DFT results

| Formula | Space group | Case | Method | Remark | Valence angle ∠(C–H–Mg) [°] |
|---|---|---|---|---|---|
| cubic C | Fd-3m, #227 | Mg_{C}-H_{i} complex, charge -1, Cs symmetry, atom: the defect's H, with 1 C and 1 Mg as neighbours | r²SCAN | may depend on the cell's size and k-points | 152 |